Within r²SCAN, Mo replacing Ni at the (110) twin boundary in NiSi with the MnP structure (replacing nickel 2.9 Å from the grain-boundary plane, one solute atom for every 0.68 nm²) (remark: not checked against measurements) is found to have a bulk-to-segregation-site energy difference for the solute, substitutional in bulk NiSi as reference (negative = exothermic segregation) of -0.25 eV.

Within r²SCAN+rVV10, S substituting for Ni at the coincidence interface of Pnma NiSi(010) with two sheets of graphene (substituting for Ni 0.8 Å from the interface plane, one solute atom per 1.13 nm², matched at 4:21 surface cells, rotated by 12.6°, graphene strained by 2.4% and 1%) (remark: not checked against measurements; an idealized interface, with no sites tried inside the graphene; the solute relaxes over 1 Å off that site) is found to have a bulk-to-segregation-site energy difference for the solute, substitutional in bulk NiSi as reference (negative = exothermic segregation) of -4.48 eV.